amorphous InGaZnO_x (In/Ga/Zn molar ratio 2/1/1), O atom (neighbours In at 2.05 Å (which has 5 O), In at 2.14 Å (6 O), In at 2.20 Å (6 O)), defect-free quenched configuration #1, spectral broadening 1 eV, measured ZnO peak used as the energy calibration standard
functional: r2SCAN with half a core hole
remark: not checked against measurements; a learned potential made the glass
peak cross-section of the O K-edge absorption (1st of 3 peaks): 1.31 Mb
peak cross-section of the O K-edge absorption (2nd of 3 peaks): 0.66 Mb
peak cross-section of the O K-edge absorption (3rd of 3 peaks): 0.83 Mb

amorphous InGaZnO_x (In/Ga/Zn molar ratio 1/3/6), O atom (of a hydroxyl; neighbours Zn at 1.94 Å (which has 4 O), Zn at 2.03 Å (5 O), Zn at 2.07 Å (4 O); H at 1.020 Å; 1.02 Å from the defect) at interstitial H (charge +1; as a hydroxyl; nearest metals Zn at 2.2 Å, Zn at 2.4 Å, Zn at 2.4 Å, Ga at 2.6 Å and Zn at 2.8 Å), broadened by 1 eV, energy scale aligned to the experimental peak of ZnO
functional: r2SCAN with half a core hole
remark: not checked against measurements; a learned potential made the glass; includes a lasting rearrangement of the glass
peak cross-section of the O K-edge absorption (1st of 3 peaks): 1.09 Mb
peak cross-section of the O K-edge absorption (2nd of 3 peaks): 1.24 Mb
peak cross-section of the O K-edge absorption (3rd of 3 peaks): 1.15 Mb

amorphous InGaZnO_x (In/Ga/Zn molar ratio 1/2/1), O atom (neighbours Ga at 1.84 Å (which has 4 O), Ga at 1.92 Å (4 O), Zn at 2.03 Å (4 O); 2.14 Å from the defect) at an O vacancy (charge 0; the missing O was bonded to 1 In, 2 Ga and 1 Zn; nearest metals Ga at 1.6 Å, In at 1.7 Å, Ga at 2.1 Å, Zn at 2.5 Å and Zn at 3.6 Å), broadened by 1 eV, energy scale aligned to the experimental peak of ZnO
functional: r2SCAN with half a core hole
remark: not checked against measurements; a learned potential made the glass
peak cross-section of the O K-edge absorption (1st of 3 peaks): 0.82 Mb
peak cross-section of the O K-edge absorption (2nd of 3 peaks): 0.92 Mb
peak cross-section of the O K-edge absorption (3rd of 3 peaks): 0.65 Mb

amorphous InGaZnO_x (In/Ga/Zn molar ratio 5/1/3), O atom (neighbours Zn at 1.91 Å (which has 4 O), Zn at 2.00 Å (4 O), Zn at 2.03 Å (5 O), In at 2.12 Å (5 O)), defect-free quenched configuration #1, spectral broadening 1 eV, measured ZnO peak used as the energy calibration standard
functional: r2SCAN with half a core hole
remark: not checked against measurements; a learned potential made the glass
peak cross-section of the O K-edge absorption (1st of 3 peaks): 1.07 Mb
peak cross-section of the O K-edge absorption (2nd of 3 peaks): 0.95 Mb
peak cross-section of the O K-edge absorption (3rd of 3 peaks): 0.60 Mb

amorphous InGaZnO_x (In/Ga/Zn molar ratio 5/1/6), O atom (neighbours In at 2.07 Å (which has 5 O), In at 2.07 Å (5 O), In at 2.12 Å (5 O); 2.74 Å from the defect) at an O vacancy (charge +2; the missing O was bonded to 1 In, 1 Ga and 1 Zn; nearest metals Zn at 2.4 Å, Ga at 2.7 Å, In at 2.8 Å, Zn at 3.2 Å and Zn at 3.3 Å), broadened by 1 eV, energy scale aligned to the experimental peak of ZnO
functional: LAK with a full core hole on r2SCAN geometries
remark: not checked against measurements; a learned potential made the glass
peak cross-section of the O K-edge absorption (1st of 3 peaks): 1.09 Mb
peak cross-section of the O K-edge absorption (2nd of 3 peaks): 0.70 Mb
peak cross-section of the O K-edge absorption (3rd of 3 peaks): 0.47 Mb

amorphous InGaZnO_x (In/Ga/Zn molar ratio 1/1/4), O atom (neighbours Zn at 1.93 Å (which has 4 O), Zn at 1.94 Å (4 O), Zn at 1.94 Å (4 O), In at 2.16 Å (6 O)), defect-free quenched configuration #2, spectral broadening 1 eV, measured ZnO peak used as the energy calibration standard
functional: r2SCAN with half a core hole
remark: not checked against measurements; a learned potential made the glass
peak cross-section of the O K-edge absorption (1st of 4 peaks): 0.83 Mb
peak cross-section of the O K-edge absorption (2nd of 4 peaks): 0.92 Mb
peak cross-section of the O K-edge absorption (3rd of 4 peaks): 1.00 Mb
peak cross-section of the O K-edge absorption (4th of 4 peaks): 0.75 Mb

amorphous InGaZnO4 (cooled at 270 K/ps), O atom (neighbours Zn at 1.92 Å (which has 4 O), Zn at 1.95 Å (4 O), In at 2.16 Å (5 O), In at 2.60 Å (5 O)), defect-free, quenched sample 4, rearranged to a lower form, 1 eV broadening, energy scale calibrated to ZnO's measured peak
functional: r2SCAN with a full core hole
remark: not checked against measurements; a learned potential made the glass
peak cross-section of the O K-edge absorption (1st of 3 peaks): 0.97 Mb
peak cross-section of the O K-edge absorption (2nd of 3 peaks): 0.86 Mb
peak cross-section of the O K-edge absorption (3rd of 3 peaks): 0.43 Mb

a-InZnO (In:Zn = 1:3), O atom (neighbours In at 2.16 Å (which has 6 O), In at 2.16 Å (6 O), In at 2.18 Å (5 O), In at 2.32 Å (6 O)), defect-free quenched configuration #1, spectral broadening 1 eV, measured ZnO peak used as the energy calibration standard
functional: LAK with a full core hole on r2SCAN geometries
remark: not checked against measurements; a learned potential made the glass
peak cross-section of the O K-edge absorption (1st of 3 peaks): 0.96 Mb
peak cross-section of the O K-edge absorption (2nd of 3 peaks): 0.75 Mb
peak cross-section of the O K-edge absorption (3rd of 3 peaks): 0.38 Mb